DFT results

r2SCAN+rVV10 gives a Bi(0001) coating on α-silicon nitride-type Si3N4(10−10) (remark: this method failed its lab check) a reversible work per unit area to separate the interface into two free surfaces of 0.44 J/m² and a work of adhesion (capped at twice the metal surface energy) of 0.44 J/m².
r2SCAN+U predicts that Ba3NiO4 (R-3) has a bulk modulus B of 77 GPa.
r²SCAN gives the 197Au Mössbauer spectrum of Y6Au2Se (P21/c) a quadrupole splitting ΔEQ of Au of 2.52 mm/s, a gold electric field gradient (Vzz) of 21.0 ×10²¹ V/m² and a η of the EFG at Au of 0.93.
r2SCAN with spin–orbit coupling predicts that VFeRuGe (F-43m) has a magnetocrystalline anisotropy constant of -0.28 MJ/m³ and a magnetic anisotropy energy (MAE) of -0.088 meV per magnetic atom.
r2SCAN with spin–orbit coupling predicts that Co3ZnAl4 (P4/mmm) has a magnetocrystalline anisotropy constant of 0.034 MJ/m³ and a magnetic anisotropy energy (MAE) of 0.0069 meV per magnetic atom.
r²SCAN gives TiCoCuGa (F-43m) a TN of 135 K, a molecular-field ordering temperature of 175 K, a max. magnon speed of 80 km s⁻¹ and a magnon velocity (minimum) of 51 km s⁻¹.
r2SCAN with spin–orbit coupling predicts that MgCo2Ge (Fm-3m) has a magnetocrystalline anisotropy constant of 0.34 MJ/m³ and a magnetic anisotropy energy (MAE) of 0.052 meV per magnetic atom.
r2SCAN with HSE06 band edges predicts that Al on Hf's site in Sr2Hf3O8 (C2/m) (site 4h at 0 0.26 0.5, in the growth that favours it most) has a formation energy (EF = Eg/2) of 0.28 eV.
r2SCAN+rVV10 predicts that MnGa2Te3S (P1) has a Te a-axis RMS displacement at 298 K of 0.112 angstrom, an rms vibrational amplitude of Te in the b direction at 298 K of 0.114 angstrom, a r.m.s. amplitude of thermal vibration of Te along the c-axis at T = 298 K of 0.116 angstrom, a S a-axis RMS displacement at 298 K of 0.119 angstrom, an rms vibrational amplitude of S in the b direction at 298 K of 0.115 angstrom and a r.m.s. amplitude of thermal vibration of S along the c-axis at T = 298 K of 0.108 angstrom.
r²SCAN gives MgZrO3 (R3c) a polaron-renormalized electron effective mass of 7.7 m_0.
r2SCAN+rVV10 predicts that NH4BAsO4F (Cc) has a vibrational entropy at 50 K of 10 J/(mol K).
r²SCAN predicts that Cs3B6H12S4Br (P63mc) (for T = 300 K) has a lattice contribution to the thermal conductivity along a within one grain of size 100 nm of 0.30 W/(m·K), a lattice contribution to the thermal conductivity along b within one grain of size 100 nm of 0.30 W/(m·K) and a lattice thermal conductivity κL of an individual 100 nm crystallite along the c axis of 0.42 W/(m·K).
r2SCAN with spin–orbit coupling gives Ca2MgMn2O8·2H2O (P-1) a magnetocrystalline anisotropy constant of 0.0094 MJ/m³ and a magnetic anisotropy energy (MAE) of 0.0057 meV per magnetic atom.
r2SCAN with HSE06 band edges gives Al on Si's site in high-temperature clinoenstatite (MgSiO3) (C2/c) (in the growth that favours it most) a formation energy (EF = Eg/2) of 0.60 eV.
r²SCAN gives YAuSi (P63/mmc) a gold electric field gradient (Vzz) of 35.1 ×10²¹ V/m², a η of the EFG at Au of 0.00, a modulus of the gold nuclear quadrupole coupling e²Qq/h of 465 MHz and a maximum gold nuclear quadrupole resonance (NQR) frequency of 232 MHz.
r²SCAN predicts that CoNi4Al5 (P4/mmm) has a Curie point Tc of 143 K and an energy span of the magnon dispersion of 280 meV.